rVV10 predicts that monoclinic BiAs7Se12 (Pm) has a formation energy from the elements of -0.11 eV/atom.

PBEsol gives orthorhombic Sc5Bi (Cmmm) a DOS within ~0.2 eV of E_F of 1.557 states/eV per atom, a G_VRH of 29.55 GPa, an isotropic Young's modulus in the Voigt–Reuss–Hill (VRH) scheme of 76.42 GPa, a polycrystalline Poisson's ratio ν (Hill average) of 0.293, a polycrystalline P-wave velocity of 4.422 km s⁻¹ and a S-wave velocity of the polycrystalline material of 2.392 km s⁻¹.

PET-OMat-S (machine-learned potential) gives tetragonal VCuGa2 (P4/mmm) a lowest optical phonon frequency at Γ (imaginary shown as negative) of 137.6 cm^-1.

LDA gives monoclinic SnGe2SeTe2 (Cm) an atomic volume of 26.1 Å3/atom.